Simulation summary

Formula	Symmetry	Theory	Density [g/cm³]	Energy above competing phases [meV/atom]	Cohesive energy [eV/atom]	experimental value
silica	I-43m	r²SCAN	1.78	16	6.43	SiO2 (hexagonal): density 2650 kg/m³, or 2.65 g/cm³ (298 K); SiO2 (α): cohesive energy 1851 kJ/mol, or 6.395 eV per atom (0 K, from formation enthalpies)